harmonic transition-state theory on r2SCAN+rVV10//rev-vdW-DF2 predicts that RuCl* + * → Ru* + Cl* on Ru(0001), with * a surface site (remark: the same calculation in rev-vdW-DF2 missed its lab check on barriers) has a log10 k_f(200 °C) in s⁻¹ of 8.2, a log10 k_f(300 °C) in s⁻¹ of 8.9, a log10 k_f(400 °C) in s⁻¹ of 9.4 and a log10 of the reverse rate constant in s⁻¹ at 300 °C, per site at unit coverages of 7.9.
harmonic transition-state theory on RPBE//rev-vdW-DF2 gives the dissociation of adsorbed CH₃CHCH₂ into adsorbed CH₃CHCH and H on Mo(111) a log10 k_f(200 °C) in s⁻¹ of 7.5, a log10 k_f(300 °C) in s⁻¹ of 8.5, a log10 k_f(400 °C) in s⁻¹ of 9.2, a log10 of the reverse rate constant in s⁻¹ at 300 °C, per site at unit coverages of 6.1 and a log10 of the reactive sticking coefficient at 300 °C of -4.3.